{"formula": "non-crystalline InGaZnO4", "case": "H atom (of a hydroxyl; nearest O at 0.984 and 1.71 Å; its O has Ga at 1.96 Å (which has 4 O), Zn at 2.16 Å (4 O), Ga at 2.17 Å (5 O)) at interstitial H (charge -1; as a hydroxyl; nearest metals Zn at 2.3 Å, Ga at 2.3 Å, Ga at 2.5 Å, Ga at 2.6 Å and Zn at 2.9 Å)", "xc": "LAK on r²SCAN geometries", "remark": "such values missed their lab check, which had only other elements; a learned potential made the glass; it may ionize in a larger cell; metals trap two of the electrons, and in HSE06 such forms are almost never as stable as charge +1", "quadrupole coupling C_Q of ²H [MHz]": 0.232, "field-gradient asymmetry η": 0.02}